formula, space group, method, mh* (harmonic average over directions) [m0]
WSTe, No. 160, MGGAC, 0.778